Formula; Symmetry; Case; Theory; Volume [Å³ per atom]
Ti6PdSn intermetallic; P3; -; HSE06; 16.9
Ti2TaNbCo4Al4; Cm; -; vdW-DF2; 14.7
BaSrNiVO6; F-43m; -; r²SCAN; 11.7
CrB-type scandium monosilicide; -; -; r²SCAN; 18.1
Ti4CoAu3 intermetallic; P4/mmm; -; MACE-MPA-0 (machine-learned potential); 16.1
CaMnCl6 (calcium manganese chloride); R-3; -; PBEsol; 23.1
Na2TlBr3 (sodium thallium bromide); Immm; -; PBEsol; 29.5
Pd12AuSn3 intermetallic; P4/mmm; +2% uniaxial strain along [001]; PBEsol; 15.6